DFT results

Q: What does HSE06 on r²SCAN geometries give for a Ga atom (bonded to 4 O; 2.44 Å from the defect) at interstitial H (charge +1; as a hydroxyl; nearest metals Ga at 2.3 Å, Zn at 2.4 Å, Ga at 2.4 Å, Ga at 2.6 Å and Zn at 2.7 Å) in amorphous Ga-Zn mixed oxide with a molar Ga-to-Zn ratio of 1:2 (remark: such values missed their lab check; a learned potential made the glass; the sign means little, as η is near 1)?
A: The ⁷¹Ga quadrupolar coupling constant C_Q is 13.2 MHz.

Q: What does r²SCAN with semicore states give for a Ga atom (bonded to 5 O at 1.85 to 2.26 Å) in In-Ga-Zn oxide (amorphous, 1:4:1 metal atomic ratio) (no defects, quench #3) (remark: such values missed their lab check; a learned potential made the glass)?
A: The ⁷¹Ga quadrupolar coupling constant C_Q is -19.6 MHz.

Task: estimate the LAK on r²SCAN geometries result for a Ga atom (bonded to 5 O; 3.42 Å from the defect) at an O vacancy holding two H (charge 0; as two H on metals; the missing O was bonded to 2 Ga and 2 Zn; nearest metals Ga at 2.2 Å, Ga at 2.4 Å, Zn at 2.5 Å, Zn at 2.6 Å and Ga at 3.6 Å) in amorphous Ga-Zn oxide (Ga:Zn = 2:1) (remark: such values missed their lab check; a learned potential made the glass).
Answer: ⁷¹Ga quadrupolar coupling constant C_Q -14.7 MHz

Q: What does r²SCAN with semicore states give for a Ga atom (bonded to 5 O at 1.86 to 2.08 Å) in am-Ga2O3 (no defects, quench #7) (remark: such values missed their lab check; a learned potential made the glass)?
A: The ⁷¹Ga quadrupolar coupling constant C_Q is -21.9 MHz.

Task: estimate the LAK on r²SCAN geometries result for a Ga atom (bonded to 4 O at 1.83 to 1.92 Å) in amorphous In-Ga mixed oxide with a molar In-to-Ga ratio of 3:1 (no defects, quench #6) (remark: such values missed their lab check; a learned potential made the glass).
Answer: ⁷¹Ga quadrupolar coupling constant C_Q 15.7 MHz

Q: What does r²SCAN with semicore states give for a Ga atom (bonded to 5 O at 1.87 to 2.12 Å) in amorphous In-Ga mixed oxide with a molar In-to-Ga ratio of 2:1 (no defects, quench #6) (remark: such values missed their lab check; a learned potential made the glass)?
A: The ⁷¹Ga quadrupolar coupling constant C_Q is 27.3 MHz.

Task: estimate the LAK on r²SCAN geometries result for a Ga atom (bonded to 5 O; 3.01 Å from the defect) at an O vacancy holding two H (charge 0; as two H on metals; the missing O was bonded to 3 Ga; nearest metals Ga at 1.9 Å, Ga at 2.1 Å, Ga at 2.6 Å, Ga at 3.0 Å and Ga at 3.4 Å) in amorphous Ga-Zn mixed oxide with a molar Ga-to-Zn ratio of 5:1 (remark: such values missed their lab check; a learned potential made the glass).
Answer: ⁷¹Ga quadrupolar coupling constant C_Q 25.9 MHz

Task: estimate the r²SCAN result for a Ga atom (bonded to 5 O; 3.55 Å from the defect) at interstitial H (charge -1; as H on metal; nearest metals Ga at 1.7 Å, In at 1.9 Å, Ga at 3.1 Å, Ga at 3.2 Å and In at 3.2 Å) in amorphous In-Ga mixed oxide with a molar In-to-Ga ratio of 1:2 (remark: such values missed their lab check; a learned potential made the glass; usually not the lowest form at this charge; includes a lasting rearrangement of the glass).
Answer: ⁷¹Ga quadrupolar coupling constant C_Q -8.4 MHz and quadrupole asymmetry parameter η 0.74